Computed values

Fr2SbIBr4 in I4mm by HSE06 => volume 47 Å³/atom
Gd-Y-Ir-Ga compound Gd3YIr6Ga2 in #160 by SevenNet-l3i5 (machine-learned potential) => formation energy -0.8 eV/atom
NaAgAlF6 in C2 by SevenNet-l3i5 (machine-learned potential) (remark: doubtful) => bulk modulus 37 GPa
Hf-W compound Hf4W in #87 by GAM => formation energy 0.2 eV/atom
InSnBi in F-43m by HSE06 (remark: doubtful: it includes the strain energy of another functional's geometry) => formation energy 0.2 eV/atom
antiperovskite Mg3NBi by PET-OMAD-S (machine-learned potential) => formation energy -0.6 eV/atom
cobalt nickel magnesium nitride (Co2NiMgN) in #123 by PBEsol => density of states within about 0.2 eV of the Fermi level 0.942 states/eV per atom, spin polarisation near the Fermi level 0.02 %, shear modulus (Hill average) 83.27 GPa, Young's modulus (Hill average) 218.1 GPa, elastic constant C11 324.6 GPa, elastic constant C12 116.9 GPa
GaN in P42/mnm by SCAN0 => calculated band gap 4.2 eV; vs observed: GaN (P63mc): band gap = 3.4 eV (bulk)
half-Heusler MgNiSb in F-43m by LDA => volume 18 Å³/atom
strontium molybdenum fluoride (SrMoF6) in #87 by r2SCAN (remark: doubtful: the run may have ended in a false, metastable or unconverged electronic or spin state) => lowest optical phonon at the zone centre (negative if imaginary) -1433 cm⁻¹
HgAg2Cl2Br2 in #5, [001]–[010] shear strain: +1.12% by LDA => calculated smallest direct gap 1.047 eV
ordered Sc0.5Al0.5N in #160, pressure: 3 GPa by PBE0 => calculated band gap 4.9 eV